DFT results

Task: estimate the hybrid DFT (HSE06) result for corundum-type Mg₄Ta₂O₉.
Answer: calculated bandgap energy 5.98 eV

Q: What does B3LYP give for Al3 Au1 Li2 Pt2 Ti3 (Imm2, no. 44)?
A: The calculated bandgap energy is 1.78 eV.

Task: estimate the hybrid DFT (HSE06) result for CsGaP2 (P21).
Answer: calculated bandgap energy 2.46 eV

Task: estimate the r2SCAN+U result for Cu1 Li5 O3 (P3m1, no. 156).
Answer: calculated bandgap energy 2.00 eV